When tetragonal MgRh<sub>3</sub>In<sub>2</sub> (P4/mmm) is calculated with PET-MAD-S 1.6 (machine-learned potential), the elastic constant C<sub>44</sub> is 82.04 GPa, the ν<sub>VRH</sub> is 0.263, the longitudinal wave velocity of the polycrystalline aggregate is 4.877 km/s, the v<sub>t</sub> (polycrystal) is 2.766 km/s and the Debye temperature from elastic constants is 364.3 K.

When tetragonal Pt<sub>12</sub>Ni<sub>3</sub>Cu (P4/mmm) is calculated with EAM (force field), the elastic constant C<sub>44</sub> is 96.57 GPa and the ν<sub>VRH</sub> is 0.371.

We ran PBEsol on Mg3Y3CuGe2 (P-62m) and found that its elastic constant C<sub>44</sub> is 73.82 GPa, its ν<sub>VRH</sub> is 0.209, its longitudinal wave velocity of the polycrystalline aggregate is 5.430 km/s, its v<sub>t</sub> (polycrystal) is 3.295 km/s and its Debye temperature from elastic constants is 393.4 K.

When tetragonal Nb<sub>5</sub>VW<sub>4</sub> (P4/mmm) is calculated with SevenNet-0 (machine-learned potential), the elastic constant C<sub>44</sub> is 28.94 GPa, the ν<sub>VRH</sub> is 0.428, the longitudinal wave velocity of the polycrystalline aggregate is 4.774 km/s, the v<sub>t</sub> (polycrystal) is 1.692 km/s and the Debye temperature from elastic constants is 223.3 K.

We ran EAM (force field) on tetragonal NiAu<sub>4</sub> (I4/m) and found that its elastic constant C<sub>44</sub> is 53.13 GPa, its ν<sub>VRH</sub> is 0.406, its longitudinal wave velocity of the polycrystalline aggregate is 3.461 km/s, its v<sub>t</sub> (polycrystal) is 1.375 km/s and its Debye temperature from elastic constants is 184.5 K.

When hexagonal MnFe<sub>3</sub> (P6<sub>3</sub>/mmc) is calculated with SevenNet-0 (machine-learned potential), the elastic constant C<sub>44</sub> is 72.95 GPa, the ν<sub>VRH</sub> is 0.253, the longitudinal wave velocity of the polycrystalline aggregate is 5.202 km/s, the v<sub>t</sub> (polycrystal) is 2.991 km/s and the Debye temperature from elastic constants is 448.2 K.

When CoAg (P-3m1) is calculated with PET-OMat-S (machine-learned potential), the elastic constant C<sub>44</sub> is 23.79 GPa and the ν<sub>VRH</sub> is 0.369.

When tetragonal MgBePb<sub>2</sub>P<sub>4</sub> (I-4) is calculated with PBEsol, the elastic constant C<sub>44</sub> is 39.84 GPa, the ν<sub>VRH</sub> is 0.289, the longitudinal wave velocity of the polycrystalline aggregate is 4.442 km/s, the v<sub>t</sub> (polycrystal) is 2.420 km/s and the Debye temperature from elastic constants is 281.9 K.

When tetragonal MgLaYAg (P4mm) is calculated with SevenNet-0 (machine-learned potential), the elastic constant C<sub>44</sub> is 13.63 GPa, the ν<sub>VRH</sub> is 0.388, the longitudinal wave velocity of the polycrystalline aggregate is 3.222 km/s, the v<sub>t</sub> (polycrystal) is 1.377 km/s and the Debye temperature from elastic constants is 153.2 K.

We ran PET-MAD-S 1.6 (machine-learned potential) on BeZnSi2As4 (I-4) and found that its elastic constant C<sub>44</sub> is 66.27 GPa, its ω<sub>max</sub>(Γ) of the simulation cell is 517.0 1/cm, its ν<sub>VRH</sub> is 0.216, its longitudinal wave velocity of the polycrystalline aggregate is 5.677 km/s, its v<sub>t</sub> (polycrystal) is 3.417 km/s and its Debye temperature from elastic constants is 412.9 K.

We ran rigid-ion Morse (force field) on Sr2CaO3 (P-3m1) and found that its elastic constant C<sub>44</sub> is 65.93 GPa, its ν<sub>VRH</sub> is 0.270, its longitudinal wave velocity of the polycrystalline aggregate is 5.742 km/s, its v<sub>t</sub> (polycrystal) is 3.224 km/s and its Debye temperature from elastic constants is 425.9 K.

When tetragonal TiRh<sub>2</sub>Al<sub>3</sub> (P4/mmm) is calculated with PET-OMAD-S (machine-learned potential), the elastic constant C<sub>44</sub> is 108.5 GPa, the ν<sub>VRH</sub> is 0.262, the longitudinal wave velocity of the polycrystalline aggregate is 6.357 km/s, the v<sub>t</sub> (polycrystal) is 3.612 km/s and the Debye temperature from elastic constants is 495.1 K.